First-principles data

According to HSE06-D3(BJ)//r2SCAN+rVV10, the reaction BH3(g) → BH2* + H* (dissociative adsorption) at two neighbouring rebonded atoms at a step's foot (bare Ge and bare Ge) on otherwise H-covered Si(001)-2×1 with rebonded SB steps (4.73 nm² cell) (remark: not checked against measurements) has a reaction energy relative to the separated reactants of -1.94 eV. According to RPBE//rev-vdW-DF2, surface decomposition of SiBr3* to SiBr2* + Br* on the Si termination of tetragonal-phase MoSi2(112) (remark: not checked against measurements) has a reaction energy at infinite separation of the adsorbed species of -0.25 eV. At the DFT (r2SCAN) level, anti-CdI2-type Ti2O in P-3m1 (r2SCAN structure) shows a G/A (ballistic) across (0001) of 0.589 ×10¹⁵ S/m², a G/A (ballistic) across (10-10) of 0.401 ×10¹⁵ S/m², a G/A (ballistic) across (11-20) of 0.390 ×10¹⁵ S/m² and a G/A (ballistic) across (10-11) of 0.435 ×10¹⁵ S/m². According to r2SCAN+rVV10, one Ru atom on free-standing monolayer 1H-MoS2 with one S vacancy in the upper face, at 2% biaxial tension (at the transition state for passing through) has a height relative to the layer mid-plane (negative below) of -0.64 angstrom, a Q_B(Ru) of 0.12 e, a Hirshfeld spin moment of Ru of 0.65 μB, a spin moment of the whole cell (N↑ − N↓) of 0 μB, a nearest-neighbour Ru–Mo distance of 2.18 angstrom and a nearest-neighbour Ru–S distance of 2.24 angstrom. According to r2SCAN+rVV10, one Ne atom in hydrogenated amorphous silicon, with 10% H (modelled as H12Si108) (at one cell's lowest site, centred 2.24 Å from the nearest atom of the undisturbed glass, closest contact Ne to H 2.36 Å, at rest) (remark: a learned potential made the glass) has a highest harmonic vibrational wavenumber of the guest in the rigid glass of 140 1/cm, a 2nd highest harmonic frequency of the guest (host atoms fixed) of 70 1/cm and a 3rd highest harmonic frequency of the guest (host atoms fixed) of 60 1/cm. According to PBE0-D3(BJ)//ωB97X-D3(BJ), the gas-phase dissociation SeHPh → SeH + Ph (remark: not checked against measurements) has a bond dissociation energy (BDE) at 0 K of 3.15 eV. At the transition-state theory on rev-vdW-DF2//r2SCAN+rVV10 level, the reaction Si-H* + MoCl5 → Si-MoCl4* + HCl (ligand exchange on a hydrogen-ended surface) on Si(100)-(2×1), with one H on each dimer atom (1.18 nm² cell) (remark: not checked against measurements) shows a log₁₀ of the first-order rate constant for reaction from the adsorbed state, in s⁻¹, at 300 °C of 6.7 and a log₁₀ of the first-order rate constant for reaction from the adsorbed state, in s⁻¹, at 400 °C of 7.6. According to RPBE, hcp Ru(0001) on both sides of 7 H atoms per nm² (from bottom to top, no twist between close-packed directions) (remark: the same calculation in r2SCAN missed its lab check; an idealized interface) has a separation energy per unit area at the weakest plane of 3.83 J/m^2. According to DFT (r2SCAN), cleavage along a (111) plane doped with Y at Al sites in cubic Al in No. 225 (Γ_Y = 3.63 nm⁻² (1 per 4 primitive 2D cells), cell charge q = 0, cleaved between atomic planes spaced by 2.30 Å) (remark: not checked against measurements) has a relaxed cleavage energy (sum over both faces) of 1.609 J/m^2. At the rev-vdW-DF2 level, decomposition of surface-bound SiClN(CH3)2 to N(CH3)2* and SiCl* on Ru/Si-terminated CsCl-type RuSi (110) shows a N-Si bond length in the transition state (breaking bond) of 3.16 angstrom, a magnitude of the imaginary frequency at the transition state in the rigid-slab approximation of 45 1/cm, a net Bader charge of the adsorbate at the transition state of -0.29 e and a ZPE(TS) − ZPE(reactant state) of -0.05 eV. According to ωB97M-V//ωB97X-D3(BJ), the gas-phase reaction Al(CH3)3 + Si(OCH3)(OSiH3)3 → Al(CH3O)(CH3)2 + Si(CH3)(OSiH3)3 (second reactant: a molecular model of a methoxy group; surface modeled: silica) (remark: not checked against measurements) has a H(TS) − H(separated reactants) at 298 K on the singlet (S = 0) surface of 13.1 kJ/mol. According to r2SCAN+rVV10//rev-vdW-DF2, the reaction CH2C(O)CHNCH2O* + O* → CH2C(O)CHNCHO* + OH* on Cu(111) (remark: not checked against measurements) has a reaction energy at infinite separation of the adsorbed species of -0.68 eV. At the LAK on r2SCAN geometries level, an O atom (bonded to 2 In and 1 Ga; 2.68 Å from the defect) at an O vacancy holding one H (charge +1; as H on metal; the missing O was bonded to 1 In, 1 Ga and 1 Zn; nearest metals Ga at 2.0 Å, Zn at 2.0 Å, In at 2.5 Å, Zn at 3.2 Å and In at 3.4 Å) in amorphous InGaZnO4 (a-InGaZnO4) (remark: such values missed their lab check; a learned potential made the glass) shows a ¹⁷O quadrupole coupling constant (C_Q) of 4.33 MHz. At the r2SCAN+rVV10 level, an AbA BaB AbA-stacked WS2/MoS2/WS2 heterotrilayer (site order bottom to top, uppercase = anion, coherently strained layers) (remark: not checked against measurements) shows a lattice constant of 3.173 angstrom, an ε_biax(WS2 layer) of -0.02 %, an ε_biax(MoS2 layer) of 0.05 %, an areal binding energy per interlayer interface of 22.35 meV/Å², a potential step (top vacuum minus bottom vacuum) of 0.0 mV and a perpendicular 2D polarization P_⊥ (positive from bottom to top) of 0.000 pC/m. According to LC-ωPBE-D3(BJ)/SMD//B3LYP-D4 with no outer waters, the aqueous equilibrium [VF4(H2O)2]⁻ + F⁻ ⇌ [VF5(H2O)]²⁻ + H2O (remark: the same calculation in ωB97M-V/SMD missed its lab check; the method's mean absolute error on like measurements is 8.8 log units) has a log10 of the stability constant at 25 °C of 8.7. According to ωB97M-V/C-PCM//B3LYP-D4, the aqueous cleavage of the Si-N bond of Si(OH)3-NH2 (a cluster model of silicon nitride) by H3PO4 (3 further explicit waters, etchant at 1 mol/L, associative path) (remark: this method missed its lab check; ωB97M-V's Si-N barriers are far below those from measured etch rates) has a Gibbs free energy barrier at 25 °C (largest rise from the reactants or any preceding minimum) of 20.9 kJ/mol and a log10 of the pseudo-first-order Eyring rate constant per bond in s⁻¹ at 25 °C and 1 mol/L etchant of 9.1. According to rev-vdW-DF2, the band of the rock of CH3 bonded to Si (mixed with the antisymmetric Si-C stretch of CH3 bonded to Si; the 3rd highest in wavenumber of 3 such; 3 modes per cell) at the reacting site after the step O-H* + SiMe3(NMe2) → O-SiMe3* + HNMe2 on hydroxylated bixbyite In2O3(111) slab carrying 3.4 bridge-bonded OH per nm² (supercell cross-section 1.8 nm²) (remark: not checked against measurements; the product may have lower forms) has a surface-normal component of the infrared intensity per cell of 0.6 km/mol. According to harmonic transition-state theory on r2SCAN+rVV10//rev-vdW-DF2, breakdown of MoO2(CH3)I already adsorbed on molybdenum (110) into MoO2I* and CH3* (remark: the same calculation in rev-vdW-DF2 missed its lab check on barriers; the barrier may be too low, as DFT didn't follow the whole path) has a log10(k_1/s⁻¹), forward step, T = 200 °C of 10.0, a log10(k_1/s⁻¹), forward step, T = 300 °C of 10.5 and a log10(k_1/s⁻¹), forward step, T = 400 °C of 10.9. According to optB88-vdW//rev-vdW-DF2, the reaction CH3NCH2(a) → CH2NCH2(a) + H(a) on δ-Ni2Si(100), Ni termination, b < a < c axis convention (remark: not checked against measurements) has a reaction energy at infinite separation of the adsorbed species of 0.44 eV. According to rev-vdW-DF2, CH2CHC(O)CHCC adsorbed on Rh(211) (remark: this method missed its lab check) has a formation energy (gas-phase references: CH4, H2O, H2) of 5.78 eV. At the HSE06-D3(BJ)//r2SCAN+rVV10 level, the reaction La* + SnCl4(g) → [1 Sn in La's place, with 1 Cl adsorbed]* + LaCl3(g) at a top La atom (originally bonded to 6 O) on hexagonal La2O3(0001) with no adsorbed species (1.20 nm^2 surface supercell) (remark: not checked against measurements) shows an energy of reaction for the conversion of 0.61 eV. At the PBE0-D3(BJ)//ωB97X-D3(BJ) level, gaseous IrI(CO)3 (name: tricarbonyliodoiridium) (remark: not checked against measurements; probably a little low, as the bonds to iodine come out too short) shows a vertical EA of 1.53 eV and an anion VDE of 2.35 eV. According to r2SCAN with HSE06 band edges, an As-on-O substitution in zircon-type ZrSiO4 (μ_i = μ_i(pure element) for every species) (remark: not checked against measurements) has a ΔH_f (E_F = E_VBM + E_g/2) of 9.65 eV and a q minimizing the formation energy E_f(q) at E_F = E_g/2 above the VBM of 1 e. According to ωB97M-V//PBE0-D3(BJ) in PySCF, the gas-phase reaction SeH(OiPr) → SeH(OH) + propene (remark: not checked against measurements) has an enthalpy change of the reaction at 298 K of 72.7 kJ/mol. According to r2SCAN-D4/SMD//B3LYP-D4, Si–Cl bond cleavage in SiCl(OH)2-Cl by OH⁻ in aqueous solution (associative alternative to the lowest reaction path identified, at 1 M etchant with 3 more explicit waters) (remark: this method missed its lab check) has a Gibbs free energy barrier at 25 °C (largest rise from the reactants or any preceding minimum) of 54.4 kJ/mol. According to r2SCAN+rVV10, an unsupported 6-cation-layer HfO2 (100) slab cleaved from the antipolar Pbca phase (planes indexed using lattice constants 10.0, 5.2, 5.0 Å, after adsorption of 1 HCl on each face of the 26 Å² cell) (remark: not checked against measurements; sensitive to the arrangement of H; the k-mesh can miss a band edge) has a χ (bulk CBM, two-surface average) of 3.73 eV. According to r2SCAN-D4//ωB97X-D3(BJ), the gas-phase ion-pair formation e⁻ + GaHEt → GaEt⁺ + H⁻ + e⁻ (remark: not checked against measurements) has a 0 K thermochemical threshold energy of 8.39 eV. According to ωB97M-V//PBE0-D3(BJ), the gas-phase reaction Ge(OtBu)4 → Ge(OtBu)3 + OtBu (remark: not checked against measurements) has a BDE_298 of 394.6 kJ/mol, a reaction Gibbs energy, Δ_rG, at T = 298 K and p = 1 bar of 328 kJ/mol, a reaction Gibbs energy, Δ_rG, at T = 500 K and p = 1 bar of 282 kJ/mol and a reaction Gibbs energy, Δ_rG, at T = 700 K and p = 1 bar of 235 kJ/mol. According to hybrid DFT (HSE06), interstitial N in zinc-blende GaAs in F-43m (charge -1) (remark: from a small supercell, whose images affect the defect strongly; rough, as an atom is too loosely held to be harmonic) has a bond-stretching force constant k between N and its nearest As neighbor of 19.1 eV/Å², a bond-stretching force constant k between N and its nearest Ga neighbor of 14.7 eV/Å² and a N–Ga stretching force constant for the 2nd nearest Ga atom of 13.5 eV/Å². According to RPBE//rev-vdW-DF2, the surface reaction Ta(CH3)3Cl2(ads) + AlCl2(ads) → Ta(CH3)3Cl(ads) + AlCl3(ads) on Al-terminated Al3Ta(110) (remark: an adsorbed state has a lower form, perhaps behind a barrier; the barrier may be too low, as DFT didn't follow the whole path; no saddle, as the path falls straight to the products) has a top of the proposed energy profile, referenced to the individually adsorbed reactants of 0.63 eV. At the r2SCAN+rVV10 level, ZrO2 (polar orthorhombic, No. 29) doped with La and Nb on 3.12% and 3.12% of the cation sites respectively (no applied stress, Zr30LaNbO64 quasirandom supercell (one configuration), homogeneous reversal via polar-spacer layer interchange) (remark: the band's highest image may be no saddle; another path to the same state is lower) shows a transition-state cell volume normalized per cation site of 36.72 Å^3 and a theoretical band gap (at the transition state) of 4.08 eV. According to DD-PBE0 on HSE06 geometries, a vacancy of Ge in rutile GeO2 in P42/mnm (charge -2, spin 1, about Ci symmetry, nucleus: Ge with 6 O at 1.74 to 1.96 Å, 1.9 Å from the atom with the most spin, mean of 2 alike) (remark: the isotropic part lacks core polarization) has an isotropic component of the germanium-73 hyperfine tensor of 5.41 MHz and a ⁷³Ge anisotropic hf coupling A_aniso (A∥ = A_iso + 2A_aniso) of 0.14 MHz.